Calculated properties

* AgCaSr [#107]: DFT-PBEsol density of states within about 0.2 eV of the Fermi energy 0.863 states/eV per atom, average Fermi velocity 4.143 10⁵ m/s
* Co7Zr4Ge6 [#229], neutral V_Ge, 34-atom supercell, referenced to the pure elements: DFT-r2SCAN defect formation energy 3.0 eV
* Ni5Fe3Mn4 [#8], Pd_Ni (site 5 of 5), 1 out of 15: PET-OMat-S (machine-learned potential) (remark: not the ground state) energy of substitution 0.1 eV
* elemental tantalum (Ta) [#229], Ba_Ta, 1 out of 32: DFT-PBEsol energy of substitution 4.1 eV
* Hf2TeSe [Pc]: DFT-HSE06 computed bandgap energy 0.0 eV
* As2SO [#2]: rVV10 ρ 3.882 g/cm3, average distance from each atom to its closest neighbor 1.993 Å, unit cell dimension a 5.348 Å, cell parameter along the b axis 5.410 Å, lattice parameter c 6.455 Å, average distance between S and its 2 nearest neighbours 2.348 Å
* CsRbSnI6 [F-43m], Ga substituting for Sn, 1 in 4: SOGGA energy of substitution 0.7 eV
* AlPt2, (100)-oriented film, t ≈ 11 Å, outermost Pt atoms replaced with Ir: DFT-HSE06 electron work function 4.7 eV
* InGa5Al2N8 [P-42m], Si substituting for Ga (site 1 of 2), 1 in 10: DFT-r2SCAN unit cell dimension a 4.527 Å, lattice parameter c 9.013 Å, average nearest-neighbor distance at the 4-coordinate dopant site 1.789 Å, relative variation of the volume per atom -0.422 %
* TiBr2I [#38]: HSE06+D3(BJ) computed largest Eg near the Fermi energy 1.496 eV, computed ε(lowest unoccupied) − ε(highest occupied) 1.496 eV
* AgCu6In [P-6m2], neutral Cu vacancy (site 1 of 2), 24-atom cell: DFT-HSE06 density of states within about 0.4 eV of the Fermi energy 0.224 states/eV per atom
* Fe2EuSi2 [#139]: DFT-PBEsol (remark: doubtful) density of states within about 0.4 eV of the Fermi energy 1.870 states/eV per atom, spin polarisation near the Fermi level 67.88 %, GH 73.56 GPa, isotropic Young's modulus in the Voigt–Reuss–Hill (VRH) scheme 182.4 GPa, highest spin moment of any atom 6.593 μ_B, Poisson's ratio νH in the Hill approximation 0.240
* CuTlS [#129], Zn_Cu, 1 out of 8: DFT-HSE06 (remark: doubtful: it includes the strain energy of another functional's geometry) energy of substitution 0.1 eV
* Rh8Nb [#139], (1 1 0) facet, slab thickness = 11.4 Å: DFT-r2SCAN density of states within about 0.2 eV of the Fermi energy 1.277 states/eV per atom
* Zr3HfSe6Te2 [#156]: r2SCAN+D3(BJ)+SOC density of states within about 0.4 eV of the Fermi energy 0.169 states/eV per atom
* Fe2YGeP [#107], (1 0 0) facet, slab thickness = 5.8 Å: DFT-r2SCAN (remark: doubtful) electron work function 3.9 eV
* TaHfSe [#129], Nb_Ta, 1 out of 8: HSE06+D3(BJ) energy of substitution -0.1 eV
* SrNiSnPb2 [I4mm]: OFR2 (remark: doubtful: it includes the strain energy of another functional's geometry) formation enthalpy -0.3 eV per atom
* NiCu3Al [R3m], (11-20) surface, 9.1 Å film: MS1 (remark: doubtful: it includes the strain energy of another functional's geometry) specific surface energy 1.4 J/m^2
* antifluorite dipotassium polonide, (1 1 1) facet, slab thickness = 19.1 Å: DFT-HSE06 computed bandgap energy 2.3 eV
* ZrAg3NaSe3S [#160]: DFT-PBEsol formation enthalpy -0.7 eV per atom
* In2S [P31m], (10-10) surface, 17.1 Å film: DFT (LDA) (remark: doubtful: it includes the strain energy of another functional's geometry) specific surface energy 0.4 J/m^2
* stannite copper zinc tin selenide, Ru_Cu, 1 out of 8: PET-OMat-S (machine-learned potential) energy of substitution 1.9 eV
* Hf2Co2Zn [Immm]: WC density of states within about 0.4 eV of the Fermi energy 0.840 states/eV per atom
* InNb2Hf2 [#139], Sn_In, 1 out of 5: r2SCAN+SOC (remark: doubtful: it includes the strain energy of another functional's geometry) energy of substitution -0.2 eV
* Hf8C4N [#166]: AM05 density of states within about 0.4 eV of the Fermi energy 0.357 states/eV per atom
* Pt2VS4Te2 [#12], nanosheet, 2 monolayers: DFT-r2SCAN net magnetic moment μ 0.1 μ_B/atom
* Pt2Fe [#139]: rVV10 computed bandgap energy 0.0 eV
* CuNiCo2 [#119]: MACE-MPA-0 (machine-learned potential) atomic volume 11 Å³ per atom
* IrTi2Si2 [#127], Co_Ir, 1 out of 8: DFT-PBEsol energy of substitution 0.7 eV
* Al5Ni2TaTi2 [#127], (1 0 0) facet, slab thickness = 17.2 Å: HSE12s density of states within about 0.2 eV of the Fermi energy 0.396 states/eV per atom
* GaMnNi2 [#139]: DFT-PBEsol unit cell dimension a 3.736 Å, lattice parameter c 6.665 Å, ρ 8.641 g/cm3, average distance from each atom to its closest neighbor 2.503 Å, minimum interatomic distance 2.503 Å; vs experimental value: a = 3.852, c = 6.58 Å (non-modulated tetragonal martensite); GaMnNi2 (L21, Fm-3m): density 8.13 g/cm³ (powder, X-ray density from cell 5.825 A, X-ray diffraction)